DFT results

DFT-PBE predicts that AlCu (P63/mmc) has a mean density of states in a window of roughly ±0.4 eV centred on E_F of 0.251 states/eV per atom.
DFT-PBEsol gives the neutral Au vacancy in Ni2AuSn (Fm-3m) (32-atom host supercell) a mean density of states in a window of roughly ±0.4 eV centred on E_F of 0.562 states/eV per atom.
DFT-PBEsol gives the neutral Ge vacancy (next to 6 Pd and 3 Ti) in TiPdGe (P31m) (27-atom host supercell) a mean density of states in a window of roughly ±0.4 eV centred on E_F of 0.670 states/eV per atom.
optB88-vdW gives substitutional Si on the Al site in RuCuAl4 (I422) (1 out of 16) a mean density of states in a window of roughly ±0.4 eV centred on E_F of 0.473 states/eV per atom.
rVV10 predicts that ordered Ta0.75Nb0.25S2 (P-3m1) has a mean density of states in a window of roughly ±0.4 eV centred on E_F of 0.506 states/eV per atom, an arithmetic mean of the Voigt and Reuss shear moduli of 29.86 GPa, a modulus of elasticity (Hill average) of 73.92 GPa, a C11 of 152.7 GPa, a C12 of 34.16 GPa and a C13 of 14.69 GPa.
DFT-PBE gives substitutional I on the Se site in a sheet of SnSeTe (doped with 25% iodine) a mean density of states in a window of roughly ±0.4 eV centred on E_F of 0.324 states/eV per atom.
DFT-r2SCAN predicts that Ti4Ni4PtGeSi2 (Pm) (remark: doubtful: the average over energy may be far from the value at the Fermi level itself, and can even change the other way) has a mean density of states in a window of roughly ±0.4 eV centred on E_F of 0.642 states/eV per atom.
DFT (LDA) predicts that a neutral Zn-on-Cd antisite in CdZnO2 (P4/mmm) (32-atom cell) (remark: doubtful) has a mean density of states in a window of roughly ±0.4 eV centred on E_F of 0.040 states/eV per atom.
DFT-PBEsol gives a neutral O vacancy (next to 2 Ru and 1 W) in WRu2IrO8 (Cmmm) (24-atom cell) a mean density of states in a window of roughly ±0.4 eV centred on E_F of 0.641 states/eV per atom.
DFT-PBEsol predicts that blue gold (AuIn2) has a mean density of states in a window of roughly ±0.4 eV centred on E_F of 0.320 states/eV per atom.
rev-vdW-DF2 predicts that ordered TiSi0.75Ge0.25 (P2/m) has a mean density of states in a window of roughly ±0.4 eV centred on E_F of 0.637 states/eV per atom.
DFT-r2SCAN gives O substituting for N (next to 2 Hf and 4 Zr) in Hf4ZrN5 (I4/mmm) (10% O) a mean density of states in a window of roughly ±0.4 eV centred on E_F of 0.311 states/eV per atom.